Computed values

Q: What does PBE give for PdCo3Ge2Si2 (Pm)?
A: The average volume per atom is 13.4 Å3/atom.

Task: estimate the PBEsol result for tetragonal Li2La2Si3O10 (No. 139).
Answer: hole conductivity effective mass (directional harmonic mean) 1.285 mₑ

Q: What does AM05+U give for Cu2InGaO4 (P-3m1)?
A: The electron band mass is 0.40 mₑ.

Task: estimate the PBE result for Pb3Zr2SnO9 (Amm2) (on the lattice of Pb3Zr2TiO9).
Answer: hole conductivity effective mass (directional harmonic mean) 0.744 mₑ

Q: What does PBEsol give for Ta5MoC3N3 (P3m1) (-2% uniaxial strain along [11-20])?
A: The strain averaged over the two transverse directions is 0.484 %.

Q: What does PBE give for rhombohedral InGa3P2Sb2 (No. 160) (keeping the InGa3As2Sb2 lattice)?
A: The mean nearest-neighbor separation is 2.585 angstrom and the P-site bond length averaged over the 4 nearest neighbours is 2.593 angstrom.

Q: What does EAM (force field) give for orthorhombic Fe3Ni5Pt8 (No. 38)?
A: The lowest zone-center optical phonon frequency (negative if imaginary) is 47.40 cm-1.

Q: What does r²SCAN give for monoclinic Ta3CN2 (No. 12) (-0.5% uniaxial deformation along [100])?
A: The average volume per atom is 10.9 Å3/atom.

Q: What does PBEsol give for rhombohedral InGaNAs (No. 160)?
A: The lowest zone-center optical phonon frequency (negative if imaginary) is 71.19 cm-1.

Task: estimate the PBEsol result for hexagonal Pd4GeSn (No. 187).
Answer: density ρ 10.96 g/cm3, mean nearest-neighbor separation 2.612 angstrom, lattice constant a 4.402 angstrom, c-axis lattice parameter 5.571 angstrom and mean radius of the first coordination shell around the palladium site 2.837 angstrom

Task: estimate the EAM (force field) result for rhombohedral Co3PtPd8Ni4 (No. 160) (under an applied pressure of 16 GPa).
Answer: average volume per atom 12.4 Å3/atom

Task: estimate the r²SCAN result for MgZnSe2 (R3m).
Answer: average volume per atom 24.5 Å3/atom